[r²SCAN] InZrY2N in P4/mmm, tetragonal: Drude plasma energy ħΩ_p = 3.24 eV, rms Fermi velocity ⟨v_F²⟩^(1/2) = 4.71 ×10⁵ m/s, ρλ = 22.5 ×10⁻¹⁶ Ω m², ħω_p,min = 3.23 eV, largest intraband plasma frequency = 3.24 eV, resistivity–mean free path product along the best axis = 21.6 ×10⁻¹⁶ Ω m²
[r²SCAN] Ca4Cs3F12 in Im-3m, cubic: Drude plasma energy ħΩ_p = 0.56 eV, rms Fermi velocity ⟨v_F²⟩^(1/2) = 0.48 ×10⁵ m/s, ρλ = 80.0 ×10⁻¹⁶ Ω m², transport spin polarisation = -100 %